Within r2SCAN+rVV10 with HSE06 band edges, cubic BaF₂ (111) covered by hexagonal Zr (0001) (remark: this method failed a lab check: a barrier's change between two metals on one substrate) is found to have an electron barrier of 1.55 eV and a hole barrier of 7.29 eV.
orthorhombic Li₂PdO₂ (011) covered by tetragonal Ta₂Si (101) was studied in r2SCAN+rVV10 with HSE06 band edges (remark: this method failed a lab check: a barrier's change between two metals on one substrate), where its electron barrier equals 1.72 eV and its hole barrier equals 1.52 eV.